Computed values

cubic GaP, Te at the P position neighboring H in an interstitial position, charge 0, atom: P with 4 Ga at 2.34 to 2.36 Å, 2.9 Å from the defect / r2SCAN ΔSCF (remark: such values missed their lab check, which had only other elements; one k-point can split like atoms by about 0.3 eV) / core-level P 2p binding-energy shift (relative to the perfect crystal): -0.18 eV / initial-state part of the P 2p shift (relative to the perfect crystal): -0.17 eV / final-state (screening) part of the P 2p shift (relative to the perfect crystal): -0.01 eV
amorphous ternary oxide containing indium and gallium in a mole ratio of 1 to 5, O atom (bonded to 1 In and 3 Ga at 1.89 to 2.26 Å), defect-free, quenched sample 6 / LAK on r2SCAN geometries (remark: such values missed their lab check; a learned potential made the glass) / quadrupole coupling C_Q of ¹⁷O: 3.23 MHz
amorphous phase of LaAlO3, reaction La-O + CH3OH → La-OCH3 + H-O of one molecule with one La-O bond, at one 2.33 Å bond picked as typical, with the attacked La bonded to 7 O, and the leaving O to 1 Al and 2 La at angles of 98° and 131° to the bond, with the molecule beside it, before it reacts / r2SCAN+rVV10 (remark: a learned potential made the glass; other bonds change too) / Bader charge of the attacked La: 2.16 e / Bader charge of the leaving O: -1.50 e / Bader charge of the molecule's O: -1.30 e / Bader charge of the transferred H: 0.63 e
borophosphosilicate glass (Si28B6P4O75, B:P:Si = 3:2:14), reaction P-O + CH3OH → P-OCH3 + H-O of one molecule with one P-O bond, at one 1.58 Å bond picked for a low transition state, with the attacked P bonded to 4 O, and the leaving O to 1 P and 1 Si at an angle of 137° to the bond, in the product / r2SCAN+rVV10 (remark: the glass is a bond-switching model) / distance from the attacked P to the leaving O: 3.16 Å / distance from the attacked P to the molecule's O: 1.56 Å / distance from the molecule's O to the transferred H: 3.90 Å / distance from the leaving O to the transferred H: 0.99 Å
Ta-site Si in amorphous Ni50Ta50, mean over sites / RPBE on r2SCAN geometries (remark: the same calculation in r2SCAN missed its lab check; a learned potential made the glass; some hops differ from the host atom's; only 2 sites gave a value; sites were chosen for an easy hop of the host's atom) / activation energy of the vacancy hop relative to Ta's own (barrier difference less binding): 0.42 eV
cubic AlSb [F-43m], Al-site Sb in the core of the 30° Al-core Shockley partial, Burgers vector 1/6⟨112⟩, line along ⟨110⟩, glide plane (111), core structure: glide set, with its core atoms paired along the line, one defect per 17.5 Å of line / r2SCAN (remark: this method missed its lab check in Si; includes the potential of a charged line, which depends on the cell) / binding energy to the dislocation (positive if they attract, charge +1): 1.10 eV / binding energy to the dislocation (positive if they attract, charge +2): 1.45 eV
the reaction TiCpCl3* + SiCl3* → TiCpCl2* + SiCl4* on Si-terminated C49-TiSi2(021) (axes a < c < b) / rev-vdW-DF2 (remark: a lower path, on which other bonds change too, may exist) / Ti-Cl distance in the transition state (breaking bond): 2.52 Å / Cl-Si distance in the transition state (forming bond): 2.29 Å / magnitude of the transition state's imaginary frequency (rigid slab): 113 cm-1 / net Bader charge on the adsorbate in the transition state: -0.13 e / zero-point correction to the forward barrier: 0.01 eV
N-decorated O vacancy near the interface of amorphous La2O3 on amorphous HfO2, 0.5 Å into the amorphous HfO2 from interface 1 / TASK (remark: one site in one model; a metastable level in HSE06; includes a wider rearrangement of the stack; the same calculation in HSE06 missed its lab check) / transition level above valence band of amorphous La2O3 (+3/+2): 0.94 eV / transition level above valence band of amorphous La2O3 (+2/+1): 0.56 eV / transition level above valence band of amorphous La2O3 (+1/0): 1.17 eV
amorphous In-Ga oxide (In:Ga = 3:1), Ga atom (bonded to 4 O; 3.10 Å from the defect) at interstitial H (charge +1; as a hydroxyl; nearest metals In at 2.7 Å, In at 2.7 Å, In at 2.8 Å, Ga at 3.1 Å and In at 3.5 Å) / LAK on r2SCAN geometries (remark: such values missed their lab check; a learned potential made the glass) / quadrupole coupling C_Q of ⁷¹Ga: -9.4 MHz
*N2H4 → *NH2NH + *H on PF3*-precovered Rh(111), 3.0 PF3* nm⁻², 1.01 nm² cell / rev-vdW-DF2 (remark: this method missed its lab check on clean surfaces' barriers) / activation barrier from the adsorbed reactant: 0.96 eV / reverse activation barrier from the separately adsorbed products: 1.24 eV / energy of the transition state less that on the clean surface, both relative to the gas: -0.13 eV
α-cristobalite SiO2(101) at a hydroxyl coverage of 4.9 nm⁻² (one OH per silanol Si), reaction O-H* + La(iPrCp)3 → O-La(iPrCp)2* + iPrCpH (first ligand exchange), 1.63 nm² cell / transition-state theory on r2SCAN+rVV10 (remark: this method missed its lab check on barriers; crowded by its periodic images; the products lie above the transition state) / log10 of the rate constant of crossing the barrier in s⁻¹ (from the adsorbed state, 100 °C): 5.3 / log10 of the rate constant of crossing the barrier in s⁻¹ (from the adsorbed state, 200 °C): 6.9 / log10 of the rate constant of crossing the barrier in s⁻¹ (from the adsorbed state, 300 °C): 7.9 / log10 of the rate constant of crossing the barrier in s⁻¹ (from the adsorbed state, 400 °C): 8.6
amorphous In-Ga-Zn oxide (In:Ga:Zn = 3:1:1), O atom (bonded to 4 In; 3.69 Å from the defect) at an O vacancy (charge +2; the missing O was bonded to 4 In; nearest metals In at 2.2 Å, In at 2.6 Å, In at 2.7 Å, In at 3.1 Å and In at 3.6 Å) / r2SCAN (remark: not checked against measurements; a learned potential made the glass; without the cell's charged background, about 0.2 eV higher per unit of positive charge; with the core hole its sign may differ) / initial-state O 1s binding-energy shift (relative to its element's mean in the defect-free film): -0.02 eV / initial-state O 1s binding-energy shift (relative to the same atom without the defect): -0.44 eV